Simulation summary

ZrCoCu4 (F-43m)
functional: GGA-PBEsol
average DOS within approximately ±0.4 eV of the Fermi level: 0.889 states/eV per atom
spin polarization near E_F: -35.79 %
maximum atom-resolved spin moment: 0.745 μ_B

Ti3TaCu2 (P4/mmm)
functional: HSE
remark: doubtful: this method may have relaxed the cell to another structure than the given one
average DOS within approximately ±0.4 eV of the Fermi level: 0.765 states/eV per atom
Voigt–Reuss–Hill shear modulus: 43.93 GPa
E_VRH: 119.5 GPa
second-order elastic constant C11: 197.7 GPa
second-order elastic constant C12: 94.81 GPa
second-order elastic constant C13: 133.2 GPa

Cu2ZnGaTe4 (I-42m), In_Zn defect, 1 in 4
functional: r2SCAN+rVV10
average DOS within approximately ±0.4 eV of the Fermi level: 0.375 states/eV per atom

MgRuSi4 (Fmmm), neutral Si_i defect, 24-atom cell
functional: r²SCAN
remark: doubtful: the cell, or its vacuum, may be too small for this result
average DOS within approximately ±0.4 eV of the Fermi level: 0.215 states/eV per atom

Ti5Te8 (C2/m), neutral Va_Ti defect (8-fold site), 26-atom cell
functional: r2SCAN+SOC
average DOS within approximately ±0.4 eV of the Fermi level: 0.670 states/eV per atom

IrSn2 (Fm-3m)
functional: DFT-LDA
average DOS within approximately ±0.4 eV of the Fermi level: 0.457 states/eV per atom

LaPt3Au (Imm2)
functional: optB88-vdW
average DOS within approximately ±0.4 eV of the Fermi level: 0.821 states/eV per atom

Pd3Se4 (I4_1/amd)
functional: DFT-LDA
average DOS within approximately ±0.4 eV of the Fermi level: 0.529 states/eV per atom